Q: What does r2SCAN with a full core hole give for an O atom (neighbours Zn at 1.96 Å (which has 4 O), In at 2.04 Å (4 O), In at 2.13 Å (6 O), Zn at 2.15 Å (3 O); 2.62 Å from the defect) at an O vacancy (charge 0; the missing O was bonded to 1 In, 1 Ga and 2 Zn; nearest metals Zn at 1.7 Å, Ga at 1.8 Å, Zn at 2.3 Å, In at 2.4 Å and Zn at 2.9 Å) in amorphous InGaZnO4 (cooled at 3 K/ps) (remark: such values missed their lab check; a learned potential made the glass)?
A: The O K-edge NEXAFS onset shift referenced to the same atom without the defect is -0.44 eV and the defect-induced shift of the same atom's O K-edge absorption centroid is -0.12 eV.